DFT results

Compound & Space group & Case & Functional & Remark & Result \\
\hline
AsLi$_{2}$PS$_{2}$Se$_{2}$ & Pm & 1 + 1 superlattice & DFT-PBEsol & - & mean distance from As to its nearest neighbour 2.199 Å; mean distance from P to its nearest neighbour 2.071 Å \\
AgCdY$_{2}$ & Fm$\bar{3}$m & - & LDA+SOC & - & computed band gap 0.0 eV \\
AgCd$_{2}$Li$_{2}$ & P4/m & 1 + 1 superlattice & WC & - & density of states within about 0.4 eV of the Fermi level 0.306 states/eV per atom \\
Cd$_{5}$Y & Cmmm & - & PET-OMat-S (machine-learned potential) & - & shear modulus (Hill average) 14.29 GPa; Young's modulus (Hill average) 39.10 GPa; highest zone-centre vibration of the computed cell 147.6 cm⁻¹; Poisson's ratio (Hill average) 0.369; longitudinal speed of sound in a polycrystal 3.002 km/s; transverse speed of sound in a polycrystal 1.370 km/s \\
Ni$_{2}$PdPtSi$_{2}$ & P4mm & 1 + 1 superlattice & DFT (r2SCAN) & - & density of states within about 0.4 eV of the Fermi level 0.186 states/eV per atom \\
CeSnO4 & R-3m & 1 + 1 superlattice & PET-OMat-S (machine-learned potential) & - & shear modulus (Hill average) 52.85 GPa; Young's modulus (Hill average) 143.6 GPa; Poisson's ratio (Hill average) 0.358; longitudinal speed of sound in a polycrystal 5.808 km/s; transverse speed of sound in a polycrystal 2.728 km/s; elastic Debye temperature 393.1 K \\
AlSbSi & P3m1 & - & PET-MAD-S 1.6 (machine-learned potential) & - & shear modulus (Hill average) 34.15 GPa; Young's modulus (Hill average) 86.31 GPa; elastic constant C11 107.7 GPa; elastic constant C12 37.10 GPa; elastic constant C13 32.67 GPa; elastic constant C33 128.5 GPa \\
Cd$_{6}$LaY & P4/mmm & 1 + 1 superlattice & AM05 & doubtful: it includes the strain energy of another functional's geometry & energy of formation -0.3 eV/atom \\
Al$_{2}$AsGa$_{2}$N$_{2}$P & Amm2 & 1 + 1 superlattice & PBEsol+D3(BJ) & doubtful & refractive index at 193 nm 2.130 \\
paramontroseite O$_{2}$V & - & - & DFT (r2SCAN) & - & density of states within about 0.4 eV of the Fermi level 0.414 states/eV per atom; spin polarisation near the Fermi level 99.93 %; largest spin moment on one atom 0.920 μB \\
Co$_{2}$Fe$_{2}$Ni$_{3}$Pd$_{3}$ & Pm & 1 + 1 superlattice & TM & - & density of states within about 0.4 eV of the Fermi level 0.989 states/eV per atom; spin polarisation near the Fermi level -66.29 %; largest spin moment on one atom 2.781 μB \\
AuLa$_{2}$LiO$_{2}$Te$_{2}$ & P$\bar{4}$m2 & - & hybrid DFT (HSE06) & - & hole mass (harmonic mean over directions) 0.406 m_e \\
Ba$_{2}$NbO$_{6}$Ta & Pmma & 2 + 2 superlattice & DFT (r2SCAN) & - & density of states within about 0.4 eV of the Fermi level 0.245 states/eV per atom \\
IrRh$_{3}$ & P6$_{3}$/mmc & - & PBEsol+DMFT & - & largest lasting moment of a d shell in the paramagnet 0.143 μB; largest instantaneous moment of a d shell 1.311 μB; mass enhancement of the quasiparticles 1.169 \\
Ni2Sn3 & P-3m1 & - & HISS & doubtful: it relaxed to a cell whose proportions differ from the given one's by over 8% & density of states within about 0.4 eV of the Fermi level 0.368 states/eV per atom \\
Li4ReWS6 & R-3, #148 & 1 + 1 superlattice & PET-OMat-S (machine-learned potential) & - & shear modulus (Hill average) 58.13 GPa; Young's modulus (Hill average) 141.7 GPa; highest zone-centre vibration of the computed cell 446.1 cm⁻¹; Poisson's ratio (Hill average) 0.218; longitudinal speed of sound in a polycrystal 5.465 km/s; transverse speed of sound in a polycrystal 3.281 km/s \\
Cs2Pb2AsP & R3m & 2 + 2 superlattice & DFT (r2SCAN) & - & energy of formation -0.4 eV/atom \\
CoGaMnMo & F$\bar{4}$3m & - & PBEsol+DMFT & - & largest lasting moment of a d shell in the paramagnet 0.599 μB; largest instantaneous moment of a d shell 1.983 μB; mass enhancement of the quasiparticles 1.798 \\
CHf$_{2}$ & P$\bar{3}$m1 & - & DFT (r2SCAN) & doubtful & energy of formation -0.8 eV/atom \\
As$_{2}$Cs$_{5}$K & P$\bar{6}$m2 & - & PET-OMat-S (machine-learned potential) & - & volume 49 Å³/atom \\
AlReSi & P4/nmm & - & DFT-PBEsol & - & volume 14 Å³/atom \\
InScSeTe & Pc & 2 + 2 superlattice & DFT (r2SCAN) & doubtful: it includes the strain energy of another functional's geometry & energy of formation -1.2 eV/atom \\
AgCuMgSnTe$_{4}$ & P2 & 2 + 2 superlattice & DFT (r2SCAN) & - & volume 32 Å³/atom \\
CoNi$_{3}$S$_{4}$ & P$\bar{4}$3m & - & hybrid DFT (HSE06) & doubtful & net moment 0.1 μB/atom \\